Calculated properties

Crystal  Space group  Case  Functional  Remark  Result
Ca$_3$AlO  #221  -  r²SCAN-L  -  N(E) within ~0.4 eV of E$_F$ 0.542 states/eV per atom
ScPt$_2$In  -  (110)-oriented film, thickness ≈ 7 Å, Sn substituted for the outermost In  HSE12s+SOC  doubtful  work function 4.33 eV
V2Se3  P21/m  -  DFT-PBEsol  -  bulk modulus B$_0$ 85 GPa
Hg2Zn3S4Se  Cm  -  DFT-PBEsol  without LO-TO splitting  highest optical phonon frequency at Γ 324 1/cm
cubic double perovskite TaAlSr2O6  -  Bi-for-Al substitution, 1 in 4  DFT-PBEsol  doubtful: two programs disagree under PBEsol  energy of substitution 7.97 eV
Au$_2$PdSn  #119  Ag atom occupying a Pd lattice site (AgPd), substituted fraction x = 1/8  PET-OMAD-S (machine-learned potential)  -  energy of substitution 0.58 eV
Nb5VNi2  P-4m2  -  DFT-PBEsol  -  average volume per atom 15.3 Å³/atom
ScNi$_7$  #187  -  DFT-r2SCAN  -  N(E) within ~0.4 eV of E$_F$ 1.080 states/eV per atom; degree of spin polarisation around E$_F$ -65.56 %; largest atomic spin magnetic moment 0.660 μB
ScGa$_2$AlO$_6$  #15  -  DFT-HSE06  -  calculated bandgap energy 5.01 eV
RuInO$_4$(001) surface  #13  7.8 Å thick film  DFT-r2SCAN  not the ground state  surface energy σ 1.48 J m⁻²
Ti$_5$O$_9$  #2  In atom occupying a Ti lattice site (InTi) (site 1 of 6), substituted fraction x = 1/10  DFT (LDA)  doubtful: it includes the strain energy of another functional's geometry  energy of substitution 4.47 eV
Ti4Al3  Cmmm  neutral Ti vacancy (15-fold site), 28-atom cell  MS1  -  N(E) within ~0.4 eV of E$_F$ 0.737 states/eV per atom
CuPbF$_6$  #2  -  DFT-PBEsol  -  largest atomic spin magnetic moment 0.777 μB
MgAg$_3$Ga$_3$(10$\bar{1}$1) surface  #148  12.2 Å thick film  OFR2  -  calculated bandgap energy 0.00 eV
Ba2LaRuO6  P-1  -  DFT-PBEsol  not the ground state  lattice constant a 5.962 angstrom; lattice parameter b 5.969 angstrom; lattice parameter c 6.014 angstrom
Y$_2$Cu$_7$Al  #115  Li atom occupying a Cu lattice site (LiCu) (site 2 of 5), substituted fraction x = 1/28  r²SCAN+rVV10  -  energy of substitution 0.18 eV
SnBiSbTe$_4$  -  neutral antisite Sn on the Sb sublattice (SnSb) in a sheet, 28-atom simulation cell  BLYP  doubtful  total magnetic moment per cell 0.000 μB; largest atomic spin magnetic moment 0.000 μB
half-Heusler VRuSb  -  Os atom occupying a Ru lattice site (Os$_\text{Ru}$), substituted fraction x = 1/8  DFT (LDA)  doubtful: it includes the strain energy of another functional's geometry  energy of substitution 0.54 eV
ordered Cd$_2$Sn$_{0.5}$Ge$_{0.5}$O$_4$  #216  neutral Sn-site vacancy (VSn), 56-atom simulation cell  r²SCAN+D3(BJ)  -  total magnetic moment per cell 4 μB; largest atomic spin magnetic moment 0.608 μB
Sr4Sn2Bi5  P2/m  (100) surface, 16.0 Å film  DFT-HSE06  doubtful  N(E) within ~0.2 eV of E$_F$ 0.528 states/eV per atom
ordered Zn$_{0.4}$Hg$_{0.6}$S$_{0.2}$Te$_{0.8}$  #8  -  DFT-r2SCAN  -  lattice constant a 7.630 angstrom; lattice parameter b 4.434 angstrom; lattice parameter c 18.38 angstrom; theoretical density 6.873 g/cc; nearest-neighbor distance averaged over all atoms 2.650 angstrom; mean bond length at the Zn site for 4-fold coordination 2.607 angstrom
Cs$_2$CuAuBr$_6$(100) surface  #139  7.5 Å thick film  PET-OMAD-S+D3(BJ) (machine-learned potential)  -  surface energy σ 0.31 J m⁻²
Zr$_5$Rh$_4$Cu(110) surface  #123  7.0 Å thick film  r²SCAN+SOC  -  work function 3.86 eV
Rb$_2$NaHoF$_6$  #87  Cs atom occupying a Rb lattice site (CsRb), substituted fraction x = 1/6  DFT-HSE06  -  calculated largest gap near E$_F$ 7.515 eV; calculated energy gap between occupied and unoccupied states 7.515 eV; total magnetic moment per cell 12 μB; largest atomic spin magnetic moment 3.934 μB